First-principles data

Task: estimate the r2SCAN result for an O atom (bonded to 2 In and 1 Zn at 1.90 to 2.09 Å) in low-density amorphous InGaZnO4 (5.53 g/cm³) (pristine structure from quench run 4) (remark: such values missed their lab check; a learned potential made the glass).
Answer: quadrupole coupling C_Q of ¹⁷O 2.56 MHz and field-gradient asymmetry η 0.74

Task: estimate the DD-r2SCAN + one-dimensional multiphonon theory with HSE06 coupling result for the hydrogen–magnesium complex (H_i–Mg_Si) in α-quartz SiO2 (N↑ − N↓ equivalent to 0 μB at q = +1 and 1 μB at q = 0, higher-lying local minimum at q = +1) (remark: it has rearranged away from the named sites; a lower electronic state was found; one vibration describes it poorly; from an extrapolated curve; other routes probably dominate; such values missed their lab check badly, and real capture can be far faster).
Answer: direct multiphonon capture cross-section at 300 K (electron capture at charge +1) 2.8e-17 cm²